{"compound": "Li2FeBr5", "space_group": "Cm", "method": "r2SCAN", "remark": "doubtful", "reciprocal of the direction-averaged inverse hole effective mass [m₀]": 1.437}
{"compound": "YCo2Al2", "space_group": "I4/mmm", "method": "PBEsol", "formation energy [eV per atom]": -0.4}
{"compound": "CoPt3Ni12", "space_group": "P4/mmm", "method": "PET-OMat-S (machine-learned potential)", "GH [GPa]": 89.59, "VRH Young's modulus [GPa]": 234.4, "elastic stiffness c11 [GPa]": 280.2, "elastic stiffness c12 [GPa]": 164.4, "elastic stiffness c13 [GPa]": 166.1, "elastic stiffness c33 [GPa]": 280.9}
{"compound": "B4NP2As", "space_group": "P3m1", "system": "at 5 GPa", "method": "PBEsol", "atomic volume [A^3/atom]": 10}
{"compound": "Y5ScNi2Zn4", "space_group": "C2/m", "system": "+2% biaxial strain in the (001) plane", "method": "PBEsol", "mean density of states in a window of roughly ±0.4 eV centred on EF [states/eV per atom]": 0.724, "elastic strain energy [meV/atom]": 6.523, "⟨σ∥⟩ (tension positive) [GPa]": 2.604}
{"compound": "KLaNb2O6", "space_group": "I-42m", "method": "PBEsol", "atomic volume [A^3/atom]": 13}
{"compound": "VCo5Al2", "space_group": "R-3m", "method": "MACE-MPA-0 (machine-learned potential)", "atomic volume [A^3/atom]": 12}
{"compound": "Hf2Zr2S7Se", "space_group": "P3m1", "system": "+1% uniaxial strain along [0001]", "method": "rev-vdW-DF2", "atomic volume [A^3/atom]": 23}